Calculated properties

ordered Ga0.125Al0.875N in Cm, Re replacing Al (ReAl), ordered alloy, Wyckoff position 4b, coordinated by 4 N at an average distance of 1.89 Å by hybrid DFT (HSE06) => nearest-neighbor Re-N distance (charge state +4) 1.80 Å, off-center displacement of Re (charge state +4) 0.03 Å, nearest-neighbor Re-N distance (charge state +3) 1.85 Å, off-center displacement of Re (charge state +3) 0.06 Å, nearest-neighbor Re-N distance (charge state +2) 1.90 Å, off-center displacement of Re (charge state +2) 0.10 Å
Si2CN4 in Aea2, Re replacing Si (ReSi) by DFT (r2SCAN) (remark: this charge state isn't settled) => nearest-neighbor Re-N distance (charge state -1) 1.93 Å, off-center displacement of Re (charge state -1) 0.44 Å
InAl7N8 in Cm, Re on Al's site, an ordered alloy, on the 4b site with 4 N neighbours at a mean 1.90 Å by hybrid DFT (HSE06) => nearest-neighbor Re-N distance (charge state +4) 1.80 Å, off-center displacement of Re (charge state +4) 0.04 Å, nearest-neighbor Re-N distance (charge state +3) 1.84 Å, off-center displacement of Re (charge state +3) 0.07 Å, nearest-neighbor Re-N distance (charge state +2) 1.92 Å, off-center displacement of Re (charge state +2) 0.12 Å